SOGGA gives Hg4Zn2S3Te3 [P3m1] an E_form of -0.23 eV atom⁻¹.